DFT results

compound  symmetry  method  calculated lowest direct bandgap [eV]
monoclinic ordered BSe0.2S0.8  C2/m, #12  r2SCAN meta-GGA  2.63
tetragonal CsKZnTe2  I4mm, #107  HSE06 hybrid DFT  2.64
tetragonal Ba3RuON4  I4/mcm, #140  HSE06 hybrid DFT  1.79
orthorhombic CsLuHf2O6  Immm, #71  HSE06 hybrid DFT  6.16